Calculations on Ti(0001) with one Ti atom 2.2 Å below the surface replaced by Nb with BEEF-vdW on rescaled rev-vdW-DF2 geometries (remark: the same calculation in rev-vdW-DF2 missed its lab check on pure metals; magnetic, but relaxed without spin; reference state: magnetic, but relaxed without spin) yield a segregation energy (from the like site 4.5 Å deep, negative if this site is favored) of 0.01 eV.

With RPBE on r²SCAN geometries, we obtain for Ag on Hf's site at the I2 stacking fault on (0001) in Hf (space group P63/mmc) (remark: not checked against measurements) a segregation energy (on the site nearest the fault plane, negative if bound) of -0.239 eV.

Calculations on Fe substituting for Pt at the (111) coherent twin boundary in Pt (space group Fm-3m) with RPBE on r²SCAN geometries (remark: not checked against measurements) yield a segregation energy (on the site nearest the fault plane, negative if bound) of 0.013 eV and a segregation energy (on the lowest site near the fault, negative if bound) of -0.020 eV.

With r²SCAN+rVV10 on rescaled rev-vdW-DF2 geometries, we obtain for Pd in place of one Ni atom in the top plane of the Ni-terminated δ-Ni2Si(100) surface (axes b < a < c) (remark: the same calculation in rev-vdW-DF2 missed its lab check on pure metals) a segregation energy (from the like site 4.4 Å deep, negative if this site is favored) of -0.56 eV.

With PBEsol on r²SCAN geometries, we obtain for Nb on Al's site at the superlattice intrinsic stacking fault on (111) in Al3Sc (space group Pm-3m) (with a shift of 1/3[-1-12]) (remark: not checked against measurements) a segregation energy (on the site near the fault that is lowest in r2SCAN, but not in this method, negative if bound) of -0.165 eV.

Calculations on substitutional As at a top-layer Al site of the Al-terminated NiAl(100) surface with BEEF-vdW on rescaled rev-vdW-DF2 geometries (remark: the same calculation in rev-vdW-DF2 missed its lab check on pure metals; metastable, as the impurity lies lower away from the site; reference state: run without spin, though it may be magnetic) yield a segregation energy (from the like site 5.7 Å deep, negative if this site is favored) of -1.89 eV.

With RPBE on rescaled r²SCAN geometries (VASP), we obtain for Al substituting for Au at the (111) coherent twin boundary in Au (space group Fm-3m) (remark: not checked against measurements) a segregation energy (on the site nearest the fault plane, negative if bound) of -0.017 eV.

Calculations on the helium interstitial at the (0001)-plane quadruple Shockley fault (4SSF) with stacking sequence (4,4) in C1 Si1 (space group P63mc) (4H polytype, Zhdanov symbol read towards the Si-terminated face, charge state q = 0) with r²SCAN (VASP) (remark: not checked against measurements) yield a segregation energy (on the lowest site near the fault's middle, negative if bound) of -0.004 eV.